Calculations on K3SiF7 (#127) with DFT (r2SCAN) yield an area-averaged γ of the equilibrium crystal shape (ECS) of 0.30 J m-2, an area fraction of the dominant facet family in the Wulff shape of 54 %, a flatness of the crystal's equilibrium form of 1, a Wulff shape elongation of 1.62, an ECS sphericity of 0.89 and a nanoparticle formation energy (size 5 nm) of -3.292 eV atom⁻¹.